| crystal | space group | system | functional | remark | result |
|---|---|---|---|---|---|
| amorphous InGaZnO4 | - | O atom (bonded to 2 In, 1 Ga and 1 Zn; 3.59 Å from the defect) at interstitial H (charge -1; as H on metal; nearest metals In at 1.8 Å, In at 1.9 Å, Ga at 3.1 Å, Ga at 3.2 Å and Zn at 3.4 Å) | HSE06 on r2SCAN geometries | such values missed their lab check; a learned potential made the glass; usually not the lowest form at this charge; includes a lasting rearrangement of the glass; the sign means little, as η is near 1 | ¹⁷O quadrupolar coupling constant C_Q -1.38 MHz |
| acid–base equilibrium C4H6NO4⁻ ⇌ H⁺ + C4H5NO4²⁻ in aqueous medium | - | ligand, in any protonation state: L-aspartate | ωB97M-V/SMD//B3LYP-D4 with 12 explicit outer waters | the method's mean absolute error on like measurements is 1.1 log units | −log₁₀ Ka (T = 25 °C) 8.7; standard-state reaction Gibbs free energy (25 °C) 49.6 kJ/mol |
| amorphous Ga-Zn mixed oxide with a molar Ga-to-Zn ratio of 2:1 | - | H atom (neighbours Zn at 1.79 Å (which has 4 O), Zn at 1.93 Å (4 O); nearest O at 2.31 and 2.39 Å) with the most spin in its sphere at interstitial H (charge 0; as H on metal; nearest metals Zn at 1.8 Å, Zn at 1.9 Å, Zn at 2.8 Å, Zn at 3.1 Å and Ga at 3.3 Å) | LAK on r2SCAN geometries | a learned potential made the glass; this form is never the stable one in HSE06 | ¹H isotropic hyperfine coupling constant 938 MHz; ¹H hyperfine coupling tensor principal component (smallest in magnitude) 935 MHz; principal hyperfine parameter Aii of ¹H (second largest in magnitude) 938 MHz; principal value of A(¹H) with the largest magnitude 940 MHz |
| gas-phase dissociation Ta(OEt)2 → Ta(OEt) + OEt | - | - | r2SCAN-D4//ωB97X-D3(BJ) | not checked against measurements; a ground state's spin is unsure; a structure keeps a stray imaginary mode | BDE at 0 K 5.49 eV |
| OH/NH-covered β-Si3N4(0001), with 6.0 OH nm⁻² and 6.0 NH nm⁻² | - | reaction Mo(CO)6 → Mo(CO)5* + CO, A = 1.50 nm², P = 10 Pa | transition-state theory on rev-vdW-DF2//r2SCAN+rVV10 | this method missed its lab check on sticking probabilities; the slab has a lower form | activation energy of the reaction from the adsorbed state, from the local Arrhenius slope at 250 °C 1.49 eV; log10 of the rate constant from the adsorbed state in s⁻¹ at 250 °C -1.1; base-10 logarithm of the reverse rate coefficient in s⁻¹ at 250 °C 8.8; log10 of the reactive sticking probability at 250 °C -14.6 |
| dissociative attachment (e + NiO → Ni + O⁻, gas phase) | - | - | CCSD(T)//ωB97X-D3(BJ) | not checked against measurements; some of this molecule's thresholds have a large triples correction | thermochemical onset at 0 K 2.68 eV |
| HfO2(-111) (monoclinic, hydroxylated, 2.3 terminal OH nm⁻² + 2.3 bridging OH nm⁻²) | - | surface Hf atom (bonded to 6 O and H; 1.6 Å below the adsorbate-free surface's top heavy atom; one of 2 alike) beside intact adsorbed SiH3(NiPr2), adsorption density 0.76 nm⁻² | PBEsol ΔSCF on r2SCAN+rVV10 geometries | its lab check passed, but had no case like this; its calibration, in a metal, may not carry over; less sure for a transition metal in a compound | Hf 4f7/2 XPS binding energy referred to the vacuum level of the surface before adsorption and calibrated to a single measured peak 21.01 eV |
| SiO2 on Si(001) under 1.5% biaxial tension | - | Si dangling bond (backed by three Si, a model of the Pb1 centre) near the interface, 1.1 Å into the Si from interface 1 | HSE06 | one site in one model; one charge is only metastable; this method failed its lab check | vertical charge transition level above the Si VBM (charge -1 → 0) 0.57 eV; E_rel (q: -1 → 0, after the vertical transition) 0.45 eV; ΔQ between the relaxed geometries of charge states 0 and -1 2.8 amu^½ Å |
| PdSi | Pnma | Cl on Si's site | RPBE + defect scattering theory | not checked against measurements | isotropic average of the dilute-limit defect resistivity per at.% 39.7 μΩ cm per at.% |
| H2S/m-ZrO2(-111) adsorption system, fluorinated surface with 18.0 fluorine atoms/nm² | - | adsorbed without dissociation, 0.75/nm² | r2SCAN+rVV10 | the surface is metastable, as it has a lower form; a bond of the surface opens | net Bader charge of the adsorbate 0.13 e; E_vac(after adsorption) − E_vac(before adsorption) -0.29 eV |
| diamond cubic Si | - | arsenic on a lattice site paired with arsenic on a lattice site, ground-state structure at each charge state q | HSE06 | the pair may not be bound | trap level Et − Ev (+2/+1) 0.54 eV; pressure dependence of the (+2/+1) level above EV, d(ET − EV)/dP 4 meV/GPa; pressure derivative of the (+2/+1) level depth below the conduction-band minimum -21 meV/GPa |
| IrSi | Pnma | randomly placed Ir atoms on Si sites, 6.0 per 100 lattice sites, or 12% of the Si sites | PBEsol | a cell changed shape, which a film might not allow | density ρ 13.9 g/cm^3; volume change relative to the perfect crystal with the same number of lattice sites (uncertainty at least 0.5 percentage points) 2.4 % |